r2SCAN gives alpha-BaAlF5 a ΔEf of -4.1 eV per atom.